First-principles data

- ferroelectric orthorhombic (Pca2_1) Hf$_{0.5}$Zr$_{0.5}$O$_2$(001) sandwiched between IrAl(110) electrodes under short-circuit conditions, 8 cation planes thick, ordered alloy, CsCl-type IrAl strained to fit the film, abrupt single-domain model, polarization counted from cubic fluorite, polarized from bottom to top, with one O vacancy in the outermost layer at the bottom interface, one per 79 Å², neutral cell: PBEsol with a finer k-mesh on r²SCAN+rVV10 geometries (remark: not checked against measurements) uncorrected energy cost of creating a vacancy, taking O$_2$ at 0 K as the reference state 3.11 eV
- (001)-oriented polar orthorhombic Hf$_{0.5}$Zr$_{0.5}$O$_2$ (space group Pca2_1) between short-circuited oxygen-terminated RuO$_2$(100) electrodes, 8 cation planes thick, ordered alloy, rutile RuO2 strained to fit the film, abrupt single-domain model, polarization counted from cubic fluorite, polarized from bottom to top, with one O vacancy in the outermost layer at the top interface, one per 79 Å², neutral cell: LDA on r²SCAN+rVV10 geometries (remark: not checked against measurements; an energy is sensitive to spin; the film became distorted at an interface) uncorrected energy cost of creating a vacancy, taking O$_2$ at 0 K as the reference state 3.32 eV
- (001)-oriented polar orthorhombic Hf$_{0.5}$Zr$_{0.5}$O$_2$ (space group Pca2_1) between short-circuited oxygen-terminated IrO$_2$(100) electrodes, 8 cation planes thick, ordered alloy, rutile IrO2 strained to fit the film, abrupt single-domain model, polarization counted from cubic fluorite, polarized from bottom to top, with one O vacancy in the outermost layer at the bottom interface, one per 79 Å², neutral cell: LDA on r²SCAN+rVV10 geometries (remark: not checked against measurements; includes a change in the film far from the defect; the film became distorted at an interface) uncorrected energy cost of creating a vacancy, taking O$_2$ at 0 K as the reference state 2.95 eV
- wurtzite-phase Al$_{0.67}$Sc$_{0.33}$N (0001) layer between two grounded Si-terminated NiSi$_2$ (111) contacts, 8 cation planes thick, ordered alloy with zigzag chains of the rarer cation, fluorite-type NiSi2 strained to fit the film, abrupt single-domain model, polarized from bottom to top, with one N vacancy in the outermost layer at the bottom interface, one per 83 Å², neutral cell: PBEsol with a finer k-mesh on r²SCAN+rVV10 geometries (remark: not checked against measurements) uncorrected energy cost of creating a vacancy, taking N$_2$ at 0 K as the reference state 2.43 eV
- a shorted capacitor of polar (Pca21) Hf0.5Zr0.5O2 (001) between Mo(110) electrodes, 8 cation planes thick, ordered alloy, bcc Mo strained to fit the film, abrupt single-domain model, polarization counted from cubic fluorite, polarized from bottom to top, with one O vacancy between cation planes 6 and 7 from the bottom, on a site that is threefold in the bulk, one per 79 Å², neutral cell: RPBE on r²SCAN+rVV10 geometries (remark: not checked against measurements) uncorrected energy cost of creating a vacancy, taking O$_2$ at 0 K as the reference state 5.88 eV
- ferroelectric o-phase (Pca21) Hf$_{0.5}$Zr$_{0.5}$O$_2$ (001) layer between two grounded Pt (110) contacts, 8 cation planes thick, ordered alloy, fcc Pt strained to fit the film, abrupt single-domain model, polarization counted from cubic fluorite, polarized from bottom to top, with one O vacancy in the outermost layer at the top interface, one per 79 Å², neutral cell: RPBE on r²SCAN+rVV10 geometries (remark: not checked against measurements; the electrode is strained by up to 5.7%; an electrode reconstructed; includes a change in the film far from the defect) uncorrected energy cost of creating a vacancy, taking O$_2$ at 0 K as the reference state 2.42 eV
- ferroelectric o-phase (Pca21) Hf$_{0.5}$Zr$_{0.5}$O$_2$ (001) layer between two grounded Rh (110) contacts, 8 cation planes thick, ordered alloy, fcc Rh strained to fit the film, abrupt single-domain model, polarization counted from cubic fluorite, polarized from bottom to top, with one O vacancy in the outermost layer at the bottom interface, one per 79 Å², neutral cell: PBEsol on r²SCAN+rVV10 geometries (remark: not checked against measurements) uncorrected energy cost of creating a vacancy, taking O$_2$ at 0 K as the reference state 3.29 eV
- a shorted capacitor of polar (Pca21) Hf0.5Zr0.5O2 (001) between Ru(0001) electrodes, 8 cation planes thick, ordered alloy, hcp Ru strained to fit the film, abrupt single-domain model, polarization counted from cubic fluorite, polarized from bottom to top, with one O vacancy in the outermost layer at the bottom interface, one per 79 Å², neutral cell: PBEsol with a finer k-mesh on r²SCAN+rVV10 geometries (remark: not checked against measurements; the electrode is strained by up to 5.9%) uncorrected energy cost of creating a vacancy, taking O$_2$ at 0 K as the reference state 3.30 eV